DFT results

crystal	symmetry	system	experiment	functional	remark	result
Ga2AlBN4	R3m	-	-	rMS-RPBEl	-	calculated minimum direct band gap 2.902 eV
NbOsAs	F-43m	-	-	PET-OMat-S (machine-learned potential)	-	min. optical phonon freq. at Γ (imag. as negative) 181.7 cm-1; lattice thermal conductivity at 300 K, averaged over x, y and z 21.92 W m-1 K-1; average lattice thermal conductivity of the isotopically pure crystal at 300 K 22.12 W m-1 K-1
Ba2LaPdO6	Fm-3m	-	-	DFT-PBEsol	-	formation energy from the elements -2.2 eV per atom
ScGaO3	R-3	-	-	PBEsol0	-	calculated band-gap energy 6.9 eV
Sc3RhZn2	P4/mmm	-	-	DFT-PBEsol	-	atomic volume 17 Å3/atom
h-BN	-	strained +4.5% in shear between [1-100] and [0001]	unstrained BN (hexagonal, P63/mmc): band gap 6.4 eV (approximate)	vdW-DF3-opt2	-	calculated band-gap energy 4.1 eV
Sn2Se2S	Pm	-	-	r2SCAN+rVV10	-	atomic volume 25 Å3/atom
WCrN	P4/nmm	-	-	HSE12s	-	calculated band-gap energy 0.0 eV
ordered ZnSn0.75Ge0.25N2	P1	under 5 GPa	-	DFT-HSE06	-	min. optical phonon freq. at Γ (imag. as negative) 106.8 cm-1
GaAl3N4	P-43m	-	-	G0W0+BSE	-	refractive index n at 589 nm with electron-hole interaction 2.242
TiSnS2Te2	P3m1	-	-	PBEsol+SOC	-	calculated band-gap energy 0.0 eV
InNi2Sn	P4/mmm	-	-	DFT-PBEsol	without LO-TO splitting	ω_max(Γ) 196 cm-1